Compound; Space group; System; experiment; Theory; Result
Sn3Se4S2; -; two-dimensional (2D) nanosheet, -2% uniaxial strain in its plane, at right angles to a shortest lattice vector; -; PBE; "orientationally averaged effective hole mass (harmonic average) 0.398 m₀; strain energy E_s 3.316 meV per atom; 2D uniaxial stress σ (positive in tension) -1.282 N/m"
InGa3P4; Cm; +2.4% biaxial strain in the (100) plane; -; PET-MAD-S 1.6 (machine-learned potential); V/N 22.3 A^3/atom
InB7N8; Cmm2; at 2 GPa; -; LDA; effective mass of electrons 0.80 m₀
CdI2-type MgBr2; -; -1% biaxial strain in the (0001) plane; -; PBE+D3(BJ); "strain energy E_s 1.353 meV per atom; average in-plane stress (tensile positive) -0.768 GPa"
L12 Ni3Ge; -; -; formation enthalpy -117 kJ/mol; SCAN; formation energy per atom -0.29 eV atom⁻¹
MnNiAl; P63/mmc; -1% uniaxial strain along [1-100]; -; LDA; "DOS within ~0.2 eV of E_F 0.699 states/eV per atom; near-E_F spin polarization -38.89 %; largest local magnetic moment (spin contribution) 2.925 Bohr magnetons"
wurtzite CdSe; P63mc; +1.5% uniaxial strain along [11-20]; unstrained CdSe (P63mc): band gap 1.8 eV (0 K); MS2; computed smallest direct gap 1.030 eV
RuNiSi2; P21; +1% uniaxial strain along [010]; -; r²SCAN; "strain energy E_s 0.766 meV per atom; axial stress under uniaxial loading (tensile positive) 2.140 GPa"